Simulation summary

- baddeleyite-type titanium(IV) oxide, N_{O} center, Wyckoff 4e, fractional coordinates (0.05, 0.74, 0.54), defect formation energy minimized over allowed chemical potentials: r2SCAN with HSE06 band edges (remark: further charges may be stable) ΔH_f (E_F = E_VBM + E_g/2) 2.35 eV
- Sr2ZnSi2O7 (space group P-421m), Al on Si's site, in the growth that favours it most: r2SCAN with HSE06 band edges (remark: further charges may be stable) ΔH_f (E_F = E_VBM + E_g/2) 0.28 eV